tetragonal Sn2PbSrO6 (I-42m, #121) / WC (remark: doubtful: it includes the strain energy of another functional's geometry) / mixing energy relative to SrSnO3 and PbSnO3 in the I4/mcm structure: -2.213 meV per atom